First-principles data

monoclinic ZrO2 in P21/c, No. 14, Cl-Mg pair (Cl(O)–Mg(Zr)), charge -2, spin 1/2, on the O site with 3 Zr at a mean 2.09 Å, about C1 symmetry, nucleus: Cl with 1 Mg at 2.35 Å and 2 Zr at 2.48 to 2.53 Å, part of the defect, 2.48 Å from the atom with the most spin by DD-PBE0 on HSE06 geometries -> ³⁵Cl NQCC 9.82 MHz, ∫(ρ↑ − ρ↓) dV over the atom's Voronoi cell 0.011 electrons
corundum (Al2O3), Cl-F pair (Cl(O)–F(O)), charge -1, spin 1/2, about C1 symmetry, nucleus: Cl with 4 Al at 2.20 to 2.43 Å and 1 F at 2.37 Å, part of the defect, 2.43 Å from the atom with the most spin by PBEsol on HSE06 geometries (remark: this charge is never the stable one) -> ³⁵Cl NQCC 15.2 MHz, ∫(ρ↑ − ρ↓) dV over the atom's Voronoi cell 0.025 electrons
diamond cubic Si in Fd-3m, interstitial Cl, charge 0, spin 1/2, about C2 symmetry, nucleus: Cl with 2 Si at 2.17 Å, part of the defect, 2.17 Å from the atom with the most spin by PBEsol on HSE06 geometries (remark: the cell is far too small for this state; sensitive to the k-mesh) -> ³⁵Cl NQCC -33.7 MHz, ∫(ρ↑ − ρ↓) dV over the atom's Voronoi cell 0.005 electrons